When Rb₂CdThSe₄ (P2/m) is calculated with PET-OMat-S (machine-learned potential), the modulus of rigidity (Hill average) is 11.81 GPa, the VRH-averaged elastic modulus E is 31.41 GPa, the Poisson's ratio (Voigt–Reuss–Hill average) is 0.329, the isotropic aggregate VP is 2.949 km s⁻¹, the polycrystalline transverse sound velocity is 1.488 km s⁻¹ and the elastic-constant Debye temperature TD is 155.9 K.

We ran GGA-PBEsol on V5Mo2 (R-3m) and found that its modulus of rigidity (Hill average) is 48.88 GPa, its VRH-averaged elastic modulus E is 136.5 GPa, its C11 is 282.1 GPa, its C12 is 188.5 GPa, its C13 is 183.1 GPa and its C33 is 301.8 GPa.

We ran SevenNet-0 (machine-learned potential) on SrScPt₂Zn (I4̄m2) and found that its modulus of rigidity (Hill average) is 18.39 GPa, its VRH-averaged elastic modulus E is 51.37 GPa, its C11 is 87.38 GPa, its C12 is 70.64 GPa, its C13 is 79.43 GPa and its C33 is 139.9 GPa.

When Y₃Lu₅O₄ (C2) is calculated with SevenNet-0 (machine-learned potential), the modulus of rigidity (Hill average) is 36.54 GPa, the VRH-averaged elastic modulus E is 99.12 GPa, the Poisson's ratio (Voigt–Reuss–Hill average) is 0.356, the isotropic aggregate VP is 4.332 km s⁻¹, the polycrystalline transverse sound velocity is 2.047 km s⁻¹ and the elastic-constant Debye temperature TD is 256.4 K.

We ran PET-MAD-S 1.6 (machine-learned potential) on Ba2SrPbS4 (P2/m) and found that its modulus of rigidity (Hill average) is 29.71 GPa, its VRH-averaged elastic modulus E is 74.22 GPa, its Poisson's ratio (Voigt–Reuss–Hill average) is 0.249, its isotropic aggregate VP is 4.292 km s⁻¹, its polycrystalline transverse sound velocity is 2.481 km s⁻¹ and its elastic-constant Debye temperature TD is 263.9 K.

When Ni₂CuAl (P4/mmm) is calculated with PET-OMat-S (machine-learned potential), the modulus of rigidity (Hill average) is 80.17 GPa, the VRH-averaged elastic modulus E is 207.8 GPa, the C11 is 250.4 GPa, the C12 is 111.1 GPa, the C13 is 147.1 GPa and the C33 is 215.2 GPa.

We ran MACE-MPA-0 (machine-learned potential) on ZrPd₂Cu (I4/mmm) and found that its modulus of rigidity (Hill average) is 61.75 GPa, its VRH-averaged elastic modulus E is 164.2 GPa, its C11 is 212.2 GPa, its C12 is 141.5 GPa, its C13 is 130.1 GPa and its C33 is 216.4 GPa.

When Mg3SnTe4 (P4/mmm) is calculated with PET-OMat-S (machine-learned potential), the modulus of rigidity (Hill average) is 27.67 GPa, the VRH-averaged elastic modulus E is 68.76 GPa, the C11 is 77.98 GPa, the C12 is 35.13 GPa, the C13 is 19.74 GPa and the C33 is 95.18 GPa.

We ran SevenNet-l3i5 (machine-learned potential) on MgCdZn₂S₄ (R3m) and found that its modulus of rigidity (Hill average) is 21.15 GPa, its VRH-averaged elastic modulus E is 56.91 GPa, its C11 is 90.97 GPa, its C12 is 47.55 GPa, its C13 is 42.14 GPa and its C33 is 106.4 GPa.

We ran PET-OMAD-S (machine-learned potential) on AlB₅N₆ (R3) and found that its modulus of rigidity (Hill average) is 254.2 GPa, its VRH-averaged elastic modulus E is 603.8 GPa, its C11 is 690.0 GPa, its C12 is 184.7 GPa, its C13 is 118.1 GPa and its C33 is 679.5 GPa.

We ran GGA-PBEsol on CuAlBr₄ (copper(I) tetrabromoaluminate) (I4̄) and found that its modulus of rigidity (Hill average) is 7.02 GPa, its VRH-averaged elastic modulus E is 16.72 GPa, its C11 is 14.69 GPa, its C12 is 1.50 GPa and its C13 is 8.97 GPa.

We ran PET-OMat-S (machine-learned potential) on CuNiP (F4̄3m) and found that its modulus of rigidity (Hill average) is 49.38 GPa, its VRH-averaged elastic modulus E is 133.3 GPa, its C11 is 200.6 GPa, its C12 is 121.2 GPa, its C44 is 57.13 GPa and its Poisson's ratio (Voigt–Reuss–Hill average) is 0.350.

When Sr4ZnCuO6 (C2/m) is calculated with SevenNet-l3i5 (machine-learned potential), the modulus of rigidity (Hill average) is 48.51 GPa, the VRH-averaged elastic modulus E is 123.2 GPa, the Poisson's ratio (Voigt–Reuss–Hill average) is 0.270, the isotropic aggregate VP is 5.403 km s⁻¹, the polycrystalline transverse sound velocity is 3.034 km s⁻¹ and the elastic-constant Debye temperature TD is 406.6 K.

When Cs₂GeS₃ (C2/m) is calculated with PET-MAD-S 1.6 (machine-learned potential), the modulus of rigidity (Hill average) is 7.80 GPa, the VRH-averaged elastic modulus E is 20.17 GPa, the maximum phonon frequency at Γ (simulation cell) is 423.3 cm⁻¹, the Poisson's ratio (Voigt–Reuss–Hill average) is 0.292, the isotropic aggregate VP is 2.764 km s⁻¹ and the polycrystalline transverse sound velocity is 1.497 km s⁻¹.

We ran PET-OMat-S (machine-learned potential) on BaHfV2O8 (P-3m1) and found that its modulus of rigidity (Hill average) is 28.17 GPa, its VRH-averaged elastic modulus E is 73.57 GPa, its C11 is 124.5 GPa, its C12 is 62.42 GPa, its C13 is 33.64 GPa and its C33 is 82.68 GPa.

We ran PET-MAD-S 1.6 (machine-learned potential) on Cu2PbSe2Te (Imm2) and found that its modulus of rigidity (Hill average) is 12.53 GPa, its VRH-averaged elastic modulus E is 34.85 GPa, its Poisson's ratio (Voigt–Reuss–Hill average) is 0.390, its isotropic aggregate VP is 3.250 km s⁻¹, its polycrystalline transverse sound velocity is 1.379 km s⁻¹ and its elastic-constant Debye temperature TD is 156.6 K.

When NiAu3Al8 (Pm-3m) is calculated with PET-OMat-S (machine-learned potential), the modulus of rigidity (Hill average) is 27.94 GPa, the VRH-averaged elastic modulus E is 77.29 GPa, the C11 is 132.3 GPa, the C12 is 99.21 GPa, the C44 is 39.71 GPa and the Poisson's ratio (Voigt–Reuss–Hill average) is 0.383.

We ran PET-OMAD-S (machine-learned potential) on RbAgTe (P6̄m2) and found that its modulus of rigidity (Hill average) is 14.05 GPa, its VRH-averaged elastic modulus E is 35.51 GPa, its C11 is 67.58 GPa, its C12 is 29.69 GPa, its C13 is 8.58 GPa and its C33 is 27.64 GPa.

When HfSn₂PtS₈ (C2/m) is calculated with PET-OMAD-S (machine-learned potential), the modulus of rigidity (Hill average) is 24.42 GPa, the VRH-averaged elastic modulus E is 60.29 GPa, the Poisson's ratio (Voigt–Reuss–Hill average) is 0.234, the isotropic aggregate VP is 3.591 km s⁻¹, the polycrystalline transverse sound velocity is 2.115 km s⁻¹ and the elastic-constant Debye temperature TD is 249.1 K.

We ran GGA-PBEsol on In₃As₂Sb (P31m) and found that its modulus of rigidity (Hill average) is 23.12 GPa, its VRH-averaged elastic modulus E is 60.15 GPa, its C11 is 83.11 GPa, its C12 is 38.06 GPa, its C13 is 27.86 GPa and its C33 is 99.38 GPa.

We ran PET-OMAD-S (machine-learned potential) on In₃AlSb₄ (I4̄2m) and found that its modulus of rigidity (Hill average) is 21.93 GPa, its VRH-averaged elastic modulus E is 56.23 GPa, its C11 is 61.98 GPa, its C12 is 33.14 GPa, its C13 is 33.32 GPa and its C33 is 63.28 GPa.

When PtAgCu₂ (I4/mmm) is calculated with EAM (force field), the modulus of rigidity (Hill average) is 44.87 GPa, the VRH-averaged elastic modulus E is 121.8 GPa, the C11 is 193.6 GPa, the C12 is 111.0 GPa, the C13 is 131.0 GPa and the C33 is 151.9 GPa.

We ran GGA-PBEsol on MgLa2O4 (Imma) and found that its modulus of rigidity (Hill average) is 45.61 GPa, its VRH-averaged elastic modulus E is 117.8 GPa, its Poisson's ratio (Voigt–Reuss–Hill average) is 0.291, its isotropic aggregate VP is 5.260 km s⁻¹ and its polycrystalline transverse sound velocity is 2.855 km s⁻¹.

When PNbO₄ (I4₁/a) is calculated with SevenNet-0 (machine-learned potential), the modulus of rigidity (Hill average) is 46.37 GPa, the VRH-averaged elastic modulus E is 122.0 GPa, the C11 is 242.8 GPa, the C12 is 109.8 GPa, the C13 is 48.23 GPa and the C33 is 146.9 GPa.